Computed values

When HI on α-cristobalite SiO2(101) with 2.4 trimethylsiloxy and 2.4 OH groups per nm² (molecularly adsorbed at 0.61 per nm²) is calculated with RPBE-D3//r²SCAN+rVV10 (remark: not checked against measurements; one of several forms of this termination), the adsorption energy, defined as E(adsorbate/surface) − E(surface) − E(free adsorbate) is -0.28 eV.